DFT-PBEsol gives Zn_{Al} in In2GaAlO6 (space group P-6m2) (sublattice concentration 1/4) a cell length a of 3.311 Å, a lattice constant c of 11.99 Å, a ⟨dNN⟩ (dopant site, 5-fold coordination) of 2.007 Å and an atomic volume change ΔΩ/Ω0 of 1.136 %.
DFT-PBE gives neutral V_{O} (site 4 of 6) in ordered Hf0.25Zr0.75O2 (space group Pmm2) (24-atom cell, μi = μi(pure element)) a formation energy of 6.0 eV.